Calculated properties

- amorphous HfO2 with 6.7 OH per nm², reaction O-H* + HfCl4 → O-HfCl3* + HCl at a full inhibitor layer of butyl(dimethylamino)dimethylsilane (bound by SiMe2(nBu)(NMe2) + H* → SiC6H15* + C2H7N; 2.5 per nm²), 1.19 nm² cell, gas at 10 Pa: transition-state theory on ωB97M-V//r2SCAN+rVV10 (remark: not checked against measurements; from a constrained structure, not a true saddle; one patch of a glass that a learned potential made; other bonds change too; the separated products may be too high; the top may be a constrained point on the way into the layer; with estimated vibrations) log10 of the net rate per site in s⁻¹, ignoring competing reactions (150 °C) -11.6, log10 of the net rate per site in s⁻¹, ignoring competing reactions (250 °C) -9.7, log10 of the net rate per site in s⁻¹, ignoring competing reactions (350 °C) -8.4